Mg1 Nb1 Pt2 in P4/mmm, #123
functional: DFT (LDA)
density of states within about 0.2 eV of the Fermi level: 0.394 states/eV per atom

Ni2Pd4Ge3 in Amm2
functional: DFT-r2SCAN
density of states within about 0.2 eV of the Fermi level: 0.299 states/eV per atom

Cu1 F2 in P4_2/mnm, #136
functional: DFT-r2SCAN
density of states within about 0.2 eV of the Fermi level: 0.876 states/eV per atom

Ag1 Mg1 Y2 in Amm2, #38
functional: rSCAN
density of states within about 0.2 eV of the Fermi level: 1.249 states/eV per atom
mean Fermi velocity: 2.473 10⁵ m/s

Ru3 V5 in P4/mmm, #123, +2.25% biaxial strain in the (001) plane, other dimensions held
functional: r2SCAN+SOC
density of states within about 0.2 eV of the Fermi level: 1.110 states/eV per atom
energy relative to the unstrained cell: 23.56 meV/atom
mean in-plane stress, positive in tension: 12.09 GPa

Au3 Cu2 in P-3m1, #164
functional: MS2
density of states within about 0.2 eV of the Fermi level: 0.330 states/eV per atom

Nb2 Pd1 Se6 in C2/m, #12, +0.75% biaxial strain in the (100) plane
functional: rev-vdW-DF2
density of states within about 0.2 eV of the Fermi level: 0.550 states/eV per atom
energy relative to the unstrained cell: 0.442 meV/atom
mean in-plane stress, positive in tension: 0.507 GPa

VMnFe4 in F-43m, on the lattice of VMoFe4
functional: optB88-vdW
remark: doubtful
density of states within about 0.2 eV of the Fermi level: 0.910 states/eV per atom
spin polarisation near the Fermi level: -18.85 %
largest spin moment on one atom: 3.502 μB

Au3 Ta1 in Fm-3m, #225
functional: HISS
density of states within about 0.2 eV of the Fermi level: 0.317 states/eV per atom
mean Fermi velocity: 7.443 10⁵ m/s

La1 Rh4 Si4 Sm1 in Cmmm, #65, +0.5% biaxial strain in the (010) plane
functional: DFT-HSE06
density of states within about 0.2 eV of the Fermi level: 0.358 states/eV per atom
spin polarisation near the Fermi level: 9.19 %

CeCu2Si2 in I4/mmm
functional: DFT (LDA)
density of states within about 0.2 eV of the Fermi level: 1.281 states/eV per atom

La4 P1 Sn1 Te2 in P2/m, #10
functional: DFT (LDA)
density of states within about 0.2 eV of the Fermi level: 0.359 states/eV per atom

C1 Nb1 in P-6m2, #187, +1.6% uniaxial strain along [0001]
functional: BEEF-vdW
density of states within about 0.2 eV of the Fermi level: 0.855 states/eV per atom
mean Fermi velocity: 3.536 10⁵ m/s
energy relative to the unstrained cell: 5.538 meV/atom
uniaxial stress, positive in tension: 9.622 GPa

TiMn2Fe5 in I4/mmm, at 5 GPa
functional: DFT-PBEsol
remark: doubtful
density of states within about 0.2 eV of the Fermi level: 1.089 states/eV per atom
spin polarisation near the Fermi level: -17.71 %
largest spin moment on one atom: 1.269 μB
magnetocrystalline anisotropy (positive for an easy axis): 0.068 meV/atom
magnetocrystalline anisotropy per volume (positive for an easy axis): 1.018 MJ/m³
orbital moment of the most magnetic element: 0.039 μB

V6GePb in Pm-3, at 6 GPa
functional: MVS
density of states within about 0.2 eV of the Fermi level: 1.405 states/eV per atom

Cu2 Ge1 Y2 in Cmmm, #65
functional: BEEF-vdW
density of states within about 0.2 eV of the Fermi level: 0.662 states/eV per atom

Ge1 Hg1 Pb2 Te4 in Cmmm, #65
functional: TM
density of states within about 0.2 eV of the Fermi level: 0.336 states/eV per atom

B2 Ni3 Y1 in P6/mmm, #191, on the lattice of YRh3B2
functional: DFT-r2SCAN
density of states within about 0.2 eV of the Fermi level: 0.612 states/eV per atom
shear modulus (Hill average): 56.91 GPa
Young's modulus (Hill average): 139.1 GPa
elastic constant C11: 143.2 GPa
elastic constant C12: 34.97 GPa
elastic constant C13: 60.44 GPa

Co1 In1 Re1 in I4mm, #107, on the lattice of MnCoIn
functional: DFT-r2SCAN
density of states within about 0.2 eV of the Fermi level: 1.137 states/eV per atom
mean Fermi velocity: 2.465 10⁵ m/s

Cu1 Ru1 Sr2 Zn6 in C2/m, #12
functional: BEEF-vdW
density of states within about 0.2 eV of the Fermi level: 0.438 states/eV per atom

Ag1 Ba1 Br6 in R-3m, #166
functional: DFT-HSE06
density of states within about 0.2 eV of the Fermi level: 0.225 states/eV per atom

Fe1 Ni1 Te1 in P-3m1, #164
functional: rev-vdW-DF2
density of states within about 0.2 eV of the Fermi level: 0.714 states/eV per atom
spin polarisation near the Fermi level: -9.40 %
largest spin moment on one atom: 2.381 μB
magnetocrystalline anisotropy (positive for an easy axis): 0.002 meV/atom
magnetocrystalline anisotropy per volume (positive for an easy axis): 0.017 MJ/m³
orbital moment of the most magnetic element: 0.048 μB

Bi2 La2 Ni1 Pd1 in P-6m2, #187, on the lattice of La2PdNiSb2
functional: DFT-HSE06
density of states within about 0.2 eV of the Fermi level: 0.446 states/eV per atom

Al5 Ni2 Rh1 Ru2 in R-3m, #166
functional: DFT-r2SCAN
density of states within about 0.2 eV of the Fermi level: 0.346 states/eV per atom